Calculated properties

| Formula | Symmetry | System | Method | IP [eV] |
|---|---|---|---|---|
| (11-20) C2CsPtRb surface | P3m1, trigonal | 8.2 Å film | LDA | 2.60 |
| (100) Ba2FO3Y surface | P4/nmm, tetragonal | 4.3 Å film | HSE06 | 4.66 |